[DFT-PBEsol] Ni₂MnGa (I4/mmm): electron phonon coupling lambda (carriers by spin, minority) = 0.12, transport electron phonon coupling (carriers by spin, minority) = 0.14
[DFT-r2SCAN] NiAs-type ScTe (P63/mmc): electron phonon coupling lambda = 0.34, three lowest branches share of lambda = 36 %, superconducting temperature = 0.00 K, superconducting temperature anisotropic = 0.00 K, Sommerfeld coefficient with phonon enhancement = 4.2 mJ/(K² mol of formula units), states of both spins at Fermi level = 0.67 per eV per atom
[DFT-r2SCAN] Sc2Rh3In (P-3m1): electron phonon coupling lambda = 0.07, three lowest branches share of lambda = 15 %, superconducting temperature = 0.00 K, superconducting temperature anisotropic = 0.00 K, Sommerfeld coefficient with phonon enhancement = 2.8 mJ/(K² mol of formula units), states of both spins at Fermi level = 0.18 per eV per atom
[DFT-r2SCAN] Lu3BC3 (Cmcm): electron phonon coupling lambda = 0.20, three lowest branches share of lambda = 8 %, superconducting temperature = 0.00 K, superconducting temperature anisotropic = 0.00 K, Sommerfeld coefficient with phonon enhancement = 2.1 mJ/(K² mol of formula units), states of both spins at Fermi level = 0.11 per eV per atom
[PBEsol with spin–orbit coupling] cubic Laves phase TaCr₂: electron phonon coupling lambda = 0.78, three lowest branches share of lambda = 18 %, superconducting temperature = 8.4 K, superconducting temperature anisotropic = 9.1 K, superconducting temperature by McMillan's formula = 8.9 K, superconducting temperature by Allen and Dynes formula = 9.3 K
[DFT-r2SCAN] Sc₃ZnO (Pm3̄m): electron phonon coupling lambda = 0.20, three lowest branches share of lambda = 12 %, superconducting temperature = 0.00 K, superconducting temperature anisotropic = 0.00 K, Sommerfeld coefficient with phonon enhancement = 6.0 mJ/(K² mol of formula units), states of both spins at Fermi level = 0.42 per eV per atom
[DFT-r2SCAN] alpha-titanium carbosilicide: electron phonon coupling lambda = 0.39, three lowest branches share of lambda = 32 %, superconducting temperature = 0.39 K, superconducting temperature anisotropic = 0.70 K, superconducting temperature by McMillan's formula = 0.47 K, superconducting temperature by Allen and Dynes formula = 0.48 K
[DFT-r2SCAN] HfTi₃N₄ (Cmmm): electron phonon coupling lambda = 0.82, three lowest branches share of lambda = 23 %, superconducting temperature = 12 K, superconducting temperature anisotropic = 13 K, superconducting temperature by McMillan's formula = 13 K, superconducting temperature by Allen and Dynes formula = 14 K
[DFT-PBEsol] Ti₂S (Pnnm): electron phonon coupling lambda = 0.35, three lowest branches share of lambda = 7 %, superconducting temperature = 0.14 K, superconducting temperature anisotropic = 0.14 K, superconducting temperature by McMillan's formula = 0.16 K, superconducting temperature by Allen and Dynes formula = 0.16 K
[DFT-r2SCAN] indium antimony telluride (Immm): electron phonon coupling lambda = 0.44, three lowest branches share of lambda = 16 %, superconducting temperature = 0.34 K, superconducting temperature anisotropic = 0.35 K, superconducting temperature by McMillan's formula = 0.39 K, superconducting temperature by Allen and Dynes formula = 0.39 K
[DFT-r2SCAN] Li₂AgIn (F4̄3m): electron phonon coupling lambda = 0.41, three lowest branches share of lambda = 50 %, superconducting temperature = 0.23 K, superconducting temperature anisotropic = 0.23 K, superconducting temperature by McMillan's formula = 0.29 K, superconducting temperature by Allen and Dynes formula = 0.30 K
[DFT-r2SCAN] C15 ZrMo₂: electron phonon coupling lambda = 0.29, three lowest branches share of lambda = 24 %, superconducting temperature = 0.00 K, superconducting temperature anisotropic = 0.00 K, Sommerfeld coefficient with phonon enhancement = 4.6 mJ/(K² mol of formula units), states of both spins at Fermi level = 0.50 per eV per atom; vs expt.: superconducting temperature 0.125 K (C-15)
[DFT-r2SCAN] LuGa₂ (Imma): electron phonon coupling lambda = 0.43, three lowest branches share of lambda = 20 %, superconducting temperature = 0.45 K, superconducting temperature anisotropic = 0.55 K, superconducting temperature by McMillan's formula = 0.52 K, superconducting temperature by Allen and Dynes formula = 0.53 K
[DFT-PBEsol] URh₃B (Pm3̄m): electron phonon coupling lambda (carriers by spin, minority) = 0.082, transport electron phonon coupling (carriers by spin, minority) = 0.079
[DFT-r2SCAN] Sc₃As₂Te (I4/mmm): electron phonon coupling lambda = 0.23, three lowest branches share of lambda = 16 %, superconducting temperature = 0.00 K, superconducting temperature anisotropic = 0.00 K, Sommerfeld coefficient with phonon enhancement = 5.5 mJ/(K² mol of formula units), states of both spins at Fermi level = 0.31 per eV per atom
[DFT-r2SCAN] Sc₂AsS (R3̄m): electron phonon coupling lambda = 0.32, three lowest branches share of lambda = 21 %, superconducting temperature = 0.00 K, superconducting temperature anisotropic = 0.00 K, Sommerfeld coefficient with phonon enhancement = 4.6 mJ/(K² mol of formula units), states of both spins at Fermi level = 0.37 per eV per atom